We ran r²SCAN on an O atom (bonded to 3 In; 3.32 Å from the defect) at an O vacancy (charge 0; the missing O was bonded to 1 In and 2 Zn; nearest metals Zn at 1.6 Å, In at 1.8 Å, Zn at 2.1 Å, Zn at 3.8 Å and In at 4.0 Å) in low-density a-InGaZnO4 (ρ = 5.24 g/cm³) (remark: not checked against measurements; a learned potential made the glass; with the core hole its sign may differ) and found that its initial-state O 1s core-level shift (CLS) from the mean O binding energy in the defect-free film is -0.45 eV and its initial-state ΔBE(O 1s) vs. the same atom without the defect is -0.07 eV.